Simulation summary

bare Mo(110), reaction C5H9O* → C4H9* + CO* at a full inhibitor layer of pivalic acid (bound by tBuCOOH → C5H9O* + O* + ½ H2; 2.6 per nm²), 1.54 nm² cell
functional: r2SCAN+rVV10
remark: this method missed its lab check on layers' densities and losses; the products may lie far above their lowest places
reaction energy to the adsorbed products: 1.73 eV

the reaction CH3CH2C(O)CHCCHCHCH* → CH3CHC(O)CHCCHCHCH* + H* on Ru(0001)
functional: r2SCAN+rVV10//rev-vdW-DF2
remark: not checked against measurements
reaction energy at infinite separation of the adsorbed species: -0.67 eV